We ran the study of a defect (r2SCAN+rVV10, against HSE06's band edges, with one trapped carrier's self-interaction removed) on Na on Cd's site in Bi2Cd3I12 (P-31m) and found that its mid-gap defect formation energy in the most favourable chemical-potential limit is 0.36 eV. We ran the study of a defect (r2SCAN+rVV10, against HSE06's band edges) on the H interstitial in MgAl2SiSb4 (I-4) and found that its mid-gap defect formation energy in the most favourable chemical-potential limit is 1.63 eV. When interstitial H in CF2 (Pnma) is calculated with the study of a defect (r2SCAN+rVV10, against HSE06's band edges), the mid-gap defect formation energy in the most favourable chemical-potential limit is 2.07 eV and the E_f(H_i⁺, E_F = E_VBM) is 0.49 eV. When the H interstitial in calcium lanthanum arsenide (Ca3LaAs3) (R3c) is calculated with the study of a defect (r2SCAN+rVV10, against HSE06's band edges), the mid-gap defect formation energy in the most favourable chemical-potential limit is 1.11 eV. We ran the study of a defect (r2SCAN, against HSE06's band edges, with one trapped carrier's self-interaction removed) on Na replacing Sr in strontium mercury oxide (SrHgO2) (R-3m) and found that its mid-gap defect formation energy in the most favourable chemical-potential limit is 0.92 eV. We ran the study of a defect (r2SCAN+rVV10, against HSE06's band edges) on the H interstitial in Cu2MgSiTe4 (I-4) and found that its mid-gap defect formation energy in the most favourable chemical-potential limit is 1.53 eV. When interstitial H in B8SbAs5P2 (Pm) is calculated with the study of a defect (r2SCAN, against HSE06's band edges), the mid-gap defect formation energy in the most favourable chemical-potential limit is 2.34 eV. We ran the study of a defect (r2SCAN, against HSE06's band edges) on the Cu interstitial in Aurivillius-phase SrBi2Ta2O9 (Cmc21) and found that its mid-gap defect formation energy in the most favourable chemical-potential limit is 0.92 eV and its E_f(Cu_i) at E_F = E_VBM + E_g/2 with μ_Cu at its elemental value is 0.92 eV. When interstitial H in Cu3Hg2Be2In2AlTe10 (C2) is calculated with the study of a defect (r2SCAN, against HSE06's band edges), the mid-gap defect formation energy in the most favourable chemical-potential limit is 1.86 eV. When the Na interstitial in magnesium gallium tin nitride (MgGa2SnN4) (I-42m) is calculated with the study of a defect (r2SCAN, against HSE06's band edges), the mid-gap defect formation energy in the most favourable chemical-potential limit is 2.97 eV and the E_f(Na_i) at E_F = E_VBM + E_g/2 with μ_Na at its elemental value is 2.37 eV. We ran the study of a defect (r2SCAN+rVV10, against HSE06's band edges) on Zn replacing Ga in GaC2H6TeBr (P1) and found that its mid-gap defect formation energy in the most favourable chemical-potential limit is 0.52 eV. When P replacing S in K2PdSi5S12 (I4/mcm) is calculated with the study of a defect (r2SCAN, against HSE06's band edges), the mid-gap defect formation energy in the most favourable chemical-potential limit is 2.13 eV, the acceptor-related emission peak energy is 1.45 eV and the classical capture barrier is 1.46 eV. When N replacing O in magnesium aluminum oxide (MgAl2O4) (R3m) is calculated with the study of a defect (r2SCAN, against HSE06's band edges), the mid-gap defect formation energy in the most favourable chemical-potential limit is 1.12 eV. When a Te vacancy defect in barium indium telluride (Ba3In2Te4) (P-3m1) is calculated with the study of a defect (r2SCAN+rVV10, against HSE06's band edges), the mid-gap defect formation energy in the most favourable chemical-potential limit is 2.26 eV. When the H interstitial in BSe (C2/m) is calculated with the study of a defect (r2SCAN+rVV10, against HSE06's band edges), the mid-gap defect formation energy in the most favourable chemical-potential limit is 2.27 eV. When Sb replacing S in copper indium gallium sulfide (Cu2InGaS4) (I-4) is calculated with the study of a defect (r2SCAN+rVV10, against HSE06's band edges), the mid-gap defect formation energy in the most favourable chemical-potential limit is 1.26 eV. When interstitial Cl in ScAlO3 perovskite (Pnma) is calculated with the study of a defect (r2SCAN, against HSE06's band edges), the mid-gap defect formation energy in the most favourable chemical-potential limit is 9.21 eV and the E_f(Cl_i) at E_F = E_VBM + E_g/2 with μ_Cl at its elemental value is 8.01 eV. We ran the study of a defect (r2SCAN+rVV10, against HSE06's band edges) on P on S's site in NdSI (Pca21) and found that its mid-gap defect formation energy in the most favourable chemical-potential limit is 1.43 eV. We ran the study of a defect (r2SCAN, against HSE06's band edges) on an O vacancy defect in hafnium tin oxide (Hf3SnO8) (C2/c) and found that its mid-gap defect formation energy in the most favourable chemical-potential limit is 1.95 eV. When the H interstitial in Zn3Te2Se (I-4m2) is calculated with the study of a defect (r2SCAN, against HSE06's band edges), the mid-gap defect formation energy in the most favourable chemical-potential limit is 1.98 eV. We ran the study of a defect (r2SCAN, against HSE06's band edges) on the H interstitial in BiCuOTe (P4/nmm) and found that its mid-gap defect formation energy in the most favourable chemical-potential limit is 1.60 eV. When K on Ba's site in Na9Ba10AgTe10F10 (P-4) is calculated with the study of a defect (r2SCAN+rVV10, against HSE06's band edges, with one trapped carrier's self-interaction removed), the mid-gap defect formation energy in the most favourable chemical-potential limit is -0.22 eV. We ran the study of a defect (r2SCAN, against HSE06's band edges) on the H interstitial in nickel hafnium sulfide (NiHf3S6) (P21/m) and found that its mid-gap defect formation energy in the most favourable chemical-potential limit is 1.36 eV. We ran the study of a defect (r2SCAN, against HSE06's band edges) on the H interstitial in lanthanum copper sulfide (LaCu3S3) (R-3) and found that its mid-gap defect formation energy in the most favourable chemical-potential limit is 1.86 eV. When P replacing S in potassium yttrium cadmium sulfide (KYCd2S4) (R3m) is calculated with the study of a defect (r2SCAN+rVV10, against HSE06's band edges, with one trapped carrier's self-interaction removed), the mid-gap defect formation energy in the most favourable chemical-potential limit is 0.84 eV. When the H interstitial in Mg2Cd2TeSe3 (C2) is calculated with the study of a defect (r2SCAN+rVV10, against HSE06's band edges), the mid-gap defect formation energy in the most favourable chemical-potential limit is 1.70 eV. We ran the study of a defect (r2SCAN+rVV10, against HSE06's band edges) on the H interstitial in CdBeSiTe4 (I-4) and found that its mid-gap defect formation energy in the most favourable chemical-potential limit is 1.77 eV. We ran the study of a defect (r2SCAN, against HSE06's band edges) on the Cl interstitial in alpha-Mg2SiO4 and found that its mid-gap defect formation energy in the most favourable chemical-potential limit is 5.04 eV and its E_f(Cl_i) at E_F = E_VBM + E_g/2 with μ_Cl at its elemental value is 3.84 eV. When the F interstitial in TiGe2O6 (P42/mnm) is calculated with the study of a defect (r2SCAN, against HSE06's band edges), the mid-gap defect formation energy in the most favourable chemical-potential limit is 4.07 eV and the E_f(F_i) at E_F = E_VBM + E_g/2 with μ_F at its elemental value is 1.38 eV. When the H interstitial in aluminum niobium oxide (AlNbO3) (P-6m2) is calculated with the study of a defect (r2SCAN, against HSE06's band edges), the mid-gap defect formation energy in the most favourable chemical-potential limit is 2.32 eV. We ran the study of a defect (r2SCAN+rVV10, against HSE06's band edges) on the H interstitial in Sb3AsS6 (Pmc21) and found that its mid-gap defect formation energy in the most favourable chemical-potential limit is 0.35 eV. When K replacing Ba in barium lead selenide (BaPbSe2) (Fd-3m) is calculated with the study of a defect (r2SCAN, against HSE06's band edges, with one trapped carrier's self-interaction removed), the mid-gap defect formation energy in the most favourable chemical-potential limit is -0.49 eV.